When hydrogen in an interstitial position paired with nitrogen in an interstitial position in 4H-carborundum (charge-state-specific ground-state geometry) is calculated with HSE06 (remark: not checked against measurements), the minimum principal component of the elastic dipole tensor for q = 0 (positive = expansive) is 9.3 eV, the middle principal value of the elastic dipole tensor Pij at q = 0 (positive = expands the crystal) is 10.4 eV and the highest principal component of the elastic dipole tensor, P_max (charge state 0, positive for expansion of the host) is 34.6 eV.
When the reaction Si-O + HF → Si-F + H-O of one molecule with one Si-O bond in glassy Zn2SiO4 (at one 1.6 Å bond of the attacked SiO4 unit, selected for low transition-state energy, the leaving O bridging 1 Si and 1 Zn at an angle of 109°) is calculated with rev-vdW-DF2 on r2SCAN+rVV10 geometries (remark: barely checked against measurements; a learned potential made the glass; other bonds change too; probably about 0.2 eV too low, to judge by coupled cluster on molecules; the search is unsure in glasses with a metal; the molecule is no longer intact at the start; a higher saddle may lie on the way), the activation energy relative to the molecule's lowest-energy state next to the bond is 0.44 eV.
When SrPd4B in Pnma (r2SCAN structure, axes b < a < c) is calculated with LAK + Boltzmann transport with a constant mean free path (remark: the same calculation in r2SCAN missed its lab check; the mean Hall coefficient's sign depends on the scattering that is assumed; so anisotropic that a polycrystal's value can lie far from the mean), the ordinary RH at 295 K (H ∥ a, low-field limit, negative if electron-like) is 8.37 ×10⁻¹⁰ m³/C, the ordinary low-field Hall coefficient RH for B ∥ b at 295 K (negative for electrons) is -3.07 ×10⁻¹⁰ m³/C, the RH (ordinary, B → 0, B ∥ c, T = 295 K, negative if electron-like) is -7.02 ×10⁻¹⁰ m³/C and the low-field ordinary Hall constant at 295 K, averaged over field directions (positive if hole-like) is -0.574 ×10⁻¹⁰ m³/C.
We ran r2SCAN+rVV10 with PBEsol's Born charges and ε∞ on the RP-type layered perovskite Sr3Ti2O7 ((001) film clamped to the lattice of SrMoO3, space group Fmm2, the ideal Ruddlesden-Popper cell's axes a ≤ b, single domain at 0 K and fixed strain) (remark: this method missed its lab check; functionals give different space groups; the cell is polar, so this may be a frozen ferroelectric's response) and found that its average static dielectric constant is 119, its static relative permittivity along the film normal is 24.0, its static relative permittivity along the a axis is 167, its εb(0) is 167 and its static dielectric constant along c is 24.0.